| crystal | symmetry | theory | result |
|---|---|---|---|
| F6 In1 Mo1 Zn1 | P312 | r2SCAN+U | Zn RMS displacement per axis at 0 K 0.049 Å; In RMS displacement per axis at 0 K 0.056 Å; Mo RMS displacement per axis at 0 K 0.042 Å; F RMS displacement per axis at 0 K 0.071 Å |
| O6 Pd1 Se2 Sr1 | C2/c | r²SCAN | Sr RMS displacement per axis at 0 K 0.044 Å; Pd RMS displacement per axis at 0 K 0.037 Å; Se RMS displacement per axis at 0 K 0.041 Å; O RMS displacement per axis at 0 K 0.064 Å |
| Ag1 Hf1 O5 P1 | C2/c | r²SCAN | Ag RMS displacement per axis at 0 K 0.055 Å; Hf RMS displacement per axis at 0 K 0.030 Å; P RMS displacement per axis at 0 K 0.040 Å; O RMS displacement per axis at 0 K 0.059 Å |
| Ga2 S1 Se3 Zn1 | P1 | r²SCAN | Zn RMS displacement per axis at 0 K 0.048 Å; Ga RMS displacement per axis at 0 K 0.044 Å; Se RMS displacement per axis at 0 K 0.043 Å; S RMS displacement per axis at 0 K 0.052 Å |
| AgSc(SeO4)2 | C2/m | r²SCAN | Ag RMS displacement per axis at 0 K 0.055 Å; Sc RMS displacement per axis at 0 K 0.045 Å; Se RMS displacement per axis at 0 K 0.039 Å; O RMS displacement per axis at 0 K 0.067 Å |
| Ge1 Hg1 Te4 Tl2 | I-42m | r2SCAN+rVV10 | Tl RMS displacement per axis at 0 K 0.051 Å; Hg RMS displacement per axis at 0 K 0.047 Å; Ge RMS displacement per axis at 0 K 0.045 Å; Te RMS displacement per axis at 0 K 0.044 Å |
| Ac1 Fe2 O8 Sr3 | Amm2 | r2SCAN+U | Sr RMS displacement per axis at 0 K 0.039 Å; Fe RMS displacement per axis at 0 K 0.036 Å; Ac RMS displacement per axis at 0 K 0.029 Å; O RMS displacement per axis at 0 K 0.060 Å |
| SnP2Se3S3 | R3 | r2SCAN+rVV10 | Sn RMS displacement per axis at 0 K 0.040 Å; P RMS displacement per axis at 0 K 0.047 Å; Se RMS displacement per axis at 0 K 0.047 Å; S RMS displacement per axis at 0 K 0.057 Å |